Computed values

Formula; Space group; Theory; Work function [eV]
ScAl2 (151); Cmmm, no. 65; r2SCAN; 3.88
Nb3Mo7 (33-2); C2/m, no. 12; r²SCAN+rVV10; 4.02